DFT results

formula & case & theory & remark & result \\
\hline
C dangling bond back-bonded to three Si atoms near the interface of SiO₂ on the polar (0001) and (000-1) faces of 4H-SiC & 0.8 Å into the 4H-SiC from interface 2, the C face, (000-1), of 4H-SiC against SiO2, total charge 0, reaction: C• + H2 → C-H + H & LC-ωPBE & one path at one site in one model; the H2 is bound to the site; the released atom ends up bonded, not free; a doubtful saddle; no saddle lies above both ends; the same calculation in HSE06 missed its lab check & energy barrier from the initial state to the transition state 0.00 eV; reverse energy barrier 1.13 eV \\
O vacancy near the amorphous Al₂O₃/amorphous In₃GaZn₂O₈ interface & 0.4 Å into the amorphous In3GaZn2O8 from interface 1, total charge 0, reaction: the O vacancy + H2 → 2 H on its cations & HISS & one path at one site in one model; not checked against measurements & energy barrier from the initial state to the transition state 0.97 eV; reverse energy barrier 1.66 eV; reaction energy -0.69 eV \\